First-principles data

crystal; symmetry; case; functional; remark; result
PtBiS(001) surface; P213; thickness t = 6.3 Å; MS-B86bl; -; E_vac − E_CBM 4.1 eV
Y6C2N; C2/m; -; sX-LDA; -; electronic density of states near the Fermi level (within about 0.2 eV) 0.678 states/eV per atom
CsBrF6; R-3m; Te-for-Br substitution (Te_Br), 1-in-4 replacement; revTPSS; doubtful: it includes the strain energy of another functional's geometry; ΔE_sub -6.1 eV
Ca3RhGa3Ge2; P-62m; -; r²SCAN+rVV10; -; electronic density of states near the Fermi level (within about 0.2 eV) 0.560 states/eV per atom